Computed values

La2Au6Al (P-3m1)
functional: DFT-HSE06
E_f: -0.69 eV/atom

TiV2CN2 (I4/mmm)
functional: DFT-PBEsol
E_f: -1.13 eV/atom

NaCaYF6 (P3)
functional: DFT-r2SCAN
E_f: -4.12 eV/atom

Sr2Pd3CuBi4 (P-4m2)
functional: r2SCAN+rVV10
remark: doubtful: it includes the strain energy of another functional's geometry
E_f: -0.54 eV/atom

KAlZr2O6 (Pmmm)
functional: SevenNet-l3i5+D3(BJ) (machine-learned potential)
E_f: -2.81 eV/atom

NbSb6O12 (R-3)
functional: DFT-PBEsol
E_f: -1.58 eV/atom

BeCu2GeTe4 (I-4)
functional: DFT-PBEsol
E_f: -0.11 eV/atom

Zr4NbGa3 (I4/mmm)
functional: PET-OMat-S (machine-learned potential)
E_f: -0.41 eV/atom

Sc4SbTe3 (Pmm2)
functional: MACE-MPA-0 (machine-learned potential)
E_f: -1.14 eV/atom

C6H12AgN2O8 (P-1)
functional: HSE06+D3(BJ)
E_f: -0.51 eV/atom

Hf4MnCu (P4/mmm)
functional: PET-OMat-S (machine-learned potential)
E_f: -0.11 eV/atom

Hf6ZnAl5 (Cmmm)
functional: DFT-r2SCAN
E_f: -0.35 eV/atom

Ta3Mo4 (I4mm)
functional: rSCAN
remark: doubtful: it includes the strain energy of another functional's geometry
E_f: -0.15 eV/atom

RuCoCuAl (P4mm)
functional: DFT-HSE06
remark: doubtful: it includes the strain energy of another functional's geometry
E_f: -0.13 eV/atom

PdCuAu6 (I4/mmm)
functional: DFT-PBEsol
E_f: -0.05 eV/atom

Ti4Ru5Al (P4/mmm)
functional: SCAN
remark: doubtful: it includes the strain energy of another functional's geometry
E_f: -0.92 eV/atom

Sb2AsTe (R-3m)
functional: DFT-HSE06
E_f: 0.08 eV/atom

Pb2ZrTiO6 (Pmm2)
functional: MACE-MPA-0 (machine-learned potential)
remark: doubtful: it relaxed to a cell whose proportions differ from the given one's by over 8%
E_f: -2.52 eV/atom

Mn2Co4AlSn (R-3m)
functional: RPA@PBEsol
remark: doubtful: it includes the strain energy of another functional's geometry
E_f: -0.21 eV/atom

AlGeTe3 (P-31m)
functional: DFT (LDA)
remark: doubtful: it includes the strain energy of another functional's geometry
E_f: -0.22 eV/atom

Ta5VRhNi (Pmm2)
functional: DFT-HSE06
E_f: -0.22 eV/atom

Y2ZrP3 (P-3m1)
functional: MACE-MPA-0 (machine-learned potential)
E_f: -1.55 eV/atom

Fe2ZnSi (P4/mmm)
functional: vdW-DF2
remark: doubtful: it includes the strain energy of another functional's geometry
E_f: 0.16 eV/atom

BaNiIrSi2 (I-4m2)
functional: DFT (LDA)
remark: doubtful: it includes the strain energy of another functional's geometry
E_f: -0.63 eV/atom

B4N2PAs (Pmm2)
functional: vdW-DF-cx
E_f: -0.18 eV/atom

K4CuCl5 (R3m)
functional: vdW-DF-C09
remark: doubtful: it includes the strain energy of another functional's geometry
E_f: -1.68 eV/atom

V5CoPb2 (P-4m2)
functional: DFT-r2SCAN
E_f: 0.25 eV/atom

Hf3Zr3PtLi (R3)
functional: r2SCAN+rVV10
E_f: -0.09 eV/atom

Mo2Zn2C (P63/mmc)
functional: DFT-r2SCAN
E_f: 0.08 eV/atom

HfN (hafnium nitride) (P63/mmc), initially P63/mmc
functional: RPA@r2SCAN
E_f: -1.75 eV/atom
experiment: HfN (B1, Fm-3m): formation enthalpy = -88.2 kcal/mol (298 K)

Al2TiN3 (Cmmm)
functional: DFT-PBEsol
E_f: -1.41 eV/atom

VPdS2 (P-6m2)
functional: DFT-PBEsol
E_f: -0.82 eV/atom